compound; symmetry; system; theory; remark; result; expt.
InPdMg2; P4/mmm; -; MS2; -; density of states within about 0.4 eV of the Fermi energy 0.332 states/eV per atom; -
Zn2HgS3(110); P21; 11.4 Å slab; r2SCAN+D3(BJ); -; electron affinity 4.18 eV; -
Cu4Ag3; R-3m; -; r²SCAN; -; density of states within about 0.4 eV of the Fermi energy 0.274 states/eV per atom; -
CdCuAgSiSe4; I-4; cadmium-site bismuth, sublattice concentration 1/4; M11; doubtful: the k-mesh, or the interpolation on it, may be too coarse; "calculated energy gap between occupied and unoccupied states 0.000 eV; total magnetic moment per cell 0.500 Bohr magnetons; maximum spin magnetic moment on a single atom 0.158 Bohr magnetons"; -
BiHgAs; R3m; -; GGA-PBEsol; -; V/N 26.9 Å^3/atom; -
Sn3PbSe4; Cmmm; -; PET-OMAD-S (machine-learned potential); -; E_form -0.46 eV/atom; -
iron platinum(100); C2/m; 4.3 Å slab; PBEsol+DMFT; -; calculated E_gap 0.00 eV; bulk FePt (P4/mmm): band gap 0 eV (metallic, no gap)
CsKAc2Cl8; Imma; -; r²SCAN; -; E_form -2.61 eV/atom; -
Ti3NbZr2Ge2Si; Amm2; -; MS-B86bl; doubtful: it includes the strain energy of another functional's geometry; E_form -0.77 eV/atom; -
Zn3Cu2Ni; P-3m1; -; HSE12s; -; density of states within about 0.4 eV of the Fermi energy 0.256 states/eV per atom; -
Nb2Te3; P21/m; -; GGA-PBEsol; doubtful: it relaxed to a cell whose proportions differ from the given one's by over 8%; density of states within about 0.4 eV of the Fermi energy 0.510 states/eV per atom; -
Ga3Al3As2Sb4; C222; -; HSE; -; calculated E_gap 0.00 eV; -
Al2CoSi2; C2/m; -; PET-OMat-S (machine-learned potential); without LO-TO splitting; maximum zone-center phonon frequency (no LO-TO splitting) 420 cm^-1; -
Sc2Ru3Ni; R-3m; Hf substituting for Sc, 1 in 8; AM05; doubtful: it includes the strain energy of another functional's geometry; substitution energy -0.04 eV; -
PtPdF8; Imm2; -; GGA-PBEsol; -; E_form -1.22 eV/atom; -
Al2Ga6As7Sb; Pmm2; neutral vacancy on the aluminum sublattice, 32-atom host supercell, chemical potentials taken from the elemental phases; PET-OMat-S (machine-learned potential); -; ΔEf 3.29 eV; -